Simulation summary

When beta-magnesium silicide is calculated with DD-r²SCANH, the excess of the least direct gap over the band gap by DD-r2SCANH is 2.12 eV.